DFT results

| compound | symmetry | system | theory | G-modulus [GPa] | modulus of elasticity [GPa] |
|---|---|---|---|---|---|
| PtIrKSb2 | No. 129 | - | DFT-r2SCAN | 13 | 35 |
| Y2TlO3Cl3 | No. 164 | - | r2SCAN+rVV10 | 19.1 | 49.9 |
| Na3BiZn2O6 | C2/m | - | DFT-r2SCAN | 57.4 | 146 |
| CsPdSn4 | I4/mcm | - | DFT-r2SCAN | 9 | 24 |
| L21 SnHfCo2 | - | - | DFT-r2SCAN | 93 | 236 |
| Th7Ir3 | P63mc | - | DFT-r2SCAN | 27 | 73 |
| Ir2Eu2Si | No. 15 | - | DFT-r2SCAN | 35 | 93 |
| Pd3Y2Te3 | No. 44 | - | r2SCAN+rVV10 | 30.7 | 80.8 |
| RuFeTe4 | No. 10 | - | DFT-r2SCAN | 76.8 | 185 |
| Pd3Ga | I4/mmm | - | DFT-PBE | 28 | 80 |
| KTaB2O6 | No. 148 | - | DFT-r2SCAN | 37 | 92 |
| SnSb3 | No. 166 | - | DFT-r2SCAN | 18 | 46 |
| U3RaRb4O12 | No. 38 | nonmagnetic calculation | r2SCAN+rVV10 | 28.1 | 74.5 |
| VOF | Fddd | - | DFT-PBE | 50 | 136 |
| Be2BO2N | No. 156 | - | DFT-PBE | 204 | 483 |
| EuAgAs | P63/mmc | - | DFT-r2SCAN | 35 | 87 |